DFT results

When C(i)^{×} in cubic Fe6 In1 N2 Zn1 (space group Fm-3m) (vs. pure elements, 40 atoms/cell) is calculated with MACE-MPA-0 (machine-learned potential), the ΔEf is 1.93 eV.